Computed values

At the DFT (PBEsol) level, Co5Te6 (R-3) shows a lattice parameter a of 6.639 Å, a lattice parameter c of 15.62 Å, a calculated density of 8.859 g/cc, a nearest-neighbor distance averaged over all atoms of 2.534 Å and an average distance from Co to its 7 nearest neighbors of 2.573 Å.

At the optB88-vdW level, a (110) slab of MgTi2Nb (P4/mmm) (9.3 Å film) shows a mean density of states in a window of roughly ±0.2 eV centred on E_F of 1.446 states/eV per atom.